First-principles data

formula, system, functional, remark, result
Mg cluster with 5 atoms on Ru(0001), "lowest form found, unreacted with the surface", RPBE, the same calculation in r2SCAN+rVV10 missed its lab check, Eb = [n E_adatom/slab − E_cluster/slab − (n − 1) E_slab]/n -0.07 eV; energy cost of splitting off one atom as an isolated adatom -0.06 eV; formation energy per atom with respect to bulk metal -0.58 eV; Eb/n relative to isolated gas-phase atoms (positive = bound) 1.91 eV; fragmentation energy into adsorbed clusters of 3 and 2 atoms -0.11 eV
Ru_2 on unpassivated Ge(100) p(2×2) (buckled-dimer reconstruction), "lowest form found, including any reaction with the surface", rev-vdW-DF2, "the same calculation in r2SCAN+rVV10 missed its lab check; an atom lies within the surface; the lowest form lies wholly beneath the top layer; it reacts with the surface, and a lower structure may well be missing", Eb = [n E_adatom/slab − E_cluster/slab − (n − 1) E_slab]/n -0.54 eV; formation energy per atom with respect to bulk metal 0.86 eV
cluster of 3 W atoms on graphene, "lowest form found, unreacted with the surface", rev-vdW-DF2, the same calculation in r2SCAN+rVV10 missed its lab check, Eb = [n E_adatom/slab − E_cluster/slab − (n − 1) E_slab]/n 3.41 eV; energy cost of splitting off one atom as an isolated adatom 5.22 eV; formation energy per atom with respect to bulk metal 4.62 eV; Eb/n relative to isolated gas-phase atoms (positive = bound) 4.11 eV
Al_6 cluster supported on bare rutile TiO₂(110), "lowest form found, unreacted with the surface", rev-vdW-DF2, the same calculation in r2SCAN+rVV10 missed its lab check; an atom lies within the surface; a much lower form counts as reacted only by a slightly stretched bond; includes the cost of raising sunken adatoms to the surface; the intact adatom is only metastable; rests on an intact structure that is metastable against reacting with the surface; the program warned about an electronic state; depends on the slab's thickness, Eb = [n E_adatom/slab − E_cluster/slab − (n − 1) E_slab]/n -1.10 eV
"a 4-atom Re cluster on θ-TaN(0001), with a full layer of NH in the places of the next N", "lowest form found, unreacted with the surface", RPBE, the same calculation in r2SCAN+rVV10 missed its lab check; rests on an intact structure that is metastable against reacting with the surface; an idealized termination, Eb = [n E_adatom/slab − E_cluster/slab − (n − 1) E_slab]/n 1.43 eV; energy cost of splitting off one atom as an isolated adatom 1.20 eV; formation energy per atom with respect to bulk metal 3.33 eV; Eb/n relative to isolated gas-phase atoms (positive = bound) 3.71 eV; fragmentation energy into adsorbed clusters of 2 and 2 atoms 1.75 eV
Mg cluster with 2 atoms on Ta(110), "lowest form found, unreacted with the surface", RPBE, the same calculation in r2SCAN+rVV10 missed its lab check, Eb = [n E_adatom/slab − E_cluster/slab − (n − 1) E_slab]/n -0.01 eV; energy cost of splitting off one atom as an isolated adatom -0.03 eV; formation energy per atom with respect to bulk metal -0.37 eV; Eb/n relative to isolated gas-phase atoms (positive = bound) 1.70 eV
"3-atom Bi cluster on CH₃-terminated Si(111), with one CH₃ per top-layer Si atom", "lowest form found, unreacted with the surface", r2SCAN+rVV10, this method missed its lab check, Eb = [n E_adatom/slab − E_cluster/slab − (n − 1) E_slab]/n 1.44 eV; energy cost of splitting off one atom as an isolated adatom 2.14 eV; Eb/n relative to isolated gas-phase atoms (positive = bound) 1.60 eV
a 2-atom Mg cluster on bare InP(110), "lowest form found, unreacted with the surface", HSE06+D3(BJ)//r2SCAN+rVV10, the same calculation in r2SCAN+rVV10 missed its lab check; the intact adatom is only metastable; the flat form isn't level, Eb = [n E_adatom/slab − E_cluster/slab − (n − 1) E_slab]/n -0.22 eV; energy cost of splitting off one atom as an isolated adatom -0.44 eV